Task: estimate the result of a mean-field microkinetic model on RPBE//rev-vdW-DF2 (worse than guessing on published processes) for AB-type thermal ALD of Ir on the Ir(211) surface (A = Ir(hfac)(CO)2, B = O3) (doses: 10 Pa for 2 s then 100 Pa for 10 s, with 5 s purges, hfac: hexafluoroacetylacetonate) (remark: this model missed its lab check; every site acts as a step edge in the model; the precursor already loosens a ligand as it lands; the model has no sink for the precursor's carbon, so any that stays limits growth; crowding rests on a rough rule; saturation is unsure, as dense layers rebuild the surface; etching, with solid C favoured; that may be false, as this functional puts deposition too far uphill; etching may be this functional's error).
Answer: net GPC (Ir, 100 °C) -6.6e+06 atoms/nm² and net GPC (Ir, 200 °C) -5.8e+06 atoms/nm²